Computed values

Within r²SCAN, an Ge atom inserted into amorphous Si3N4 (q = 0, mean over supercells) (remark: not checked against measurements; a learned potential made the glass; the guest binds to a flaw of the glass in some cells; a lower path may be missing) is found to have a barrier to migrate 10 Å from its lowest site of 4.37 eV.
Within r²SCAN, an Rh atom inserted into amorphous SiO2 (q = +1, mean over supercells) (remark: this method missed its lab check; a learned potential made the glass) is found to have a barrier to migrate 10 Å from its lowest site of 0.66 eV.
an extra Co atom in porous organosilicate glass (SiCOH) with two methyl groups to three Si (charge +1, mean over cells) was studied in HSE06 on r²SCAN geometries (remark: not checked against measurements; the glass is a bond-switching model; a saddle is unconfirmed; a lower path may be missing), where its barrier to migrate 10 Å from its lowest site equals 0.84 eV.
Within DD-PBE0 on r²SCAN geometries, a single Rb atom inserted into an organosilicate glass network (SiCOH) with a 2:3 ratio of methyl groups to Si atoms (q = +1, mean over supercells) (remark: not checked against measurements; the glass is a bond-switching model) is found to have a barrier to migrate 10 Å from its lowest site of 0.85 eV.
Within r²SCAN+rVV10 on r²SCAN geometries, an added Mo atom in a-SiCN:H (H content 39 at.%) (q = +1, mean over supercells) (remark: not checked against measurements; the glass is a bond-switching model; an electronic state is unsure; a saddle is unconfirmed; a lower path may be missing) is found to have a barrier to migrate 10 Å from its lowest site of 2.79 eV.
an interstitial La atom in amorphous hydrogenated silicon nitride, a-SiN:H, containing 20 at.% H (q = +1, mean over supercells) was studied in PBEsol on r²SCAN geometries (remark: not checked against measurements; the glass is a bond-switching model; a lower path may be missing; the guest binds to a flaw of the glass in some cells), where its barrier to migrate 10 Å from its lowest site equals 4.95 eV.
an extra Li atom in borosilicate glass with four B to 15 Si (q = +1, mean over supercells) was studied in DD-PBE0 on r²SCAN geometries (remark: not checked against measurements; the glass is a bond-switching model), where its barrier to migrate 10 Å from its lowest site equals 0.73 eV.
a single Sb atom inserted into an organosilicate glass network (SiCOH) with a 2:3 ratio of methyl groups to Si atoms (q = 0, mean over supercells) was studied in r²SCAN (remark: not checked against measurements; the glass is a bond-switching model), where its barrier to migrate 10 Å from its lowest site equals 2.07 eV.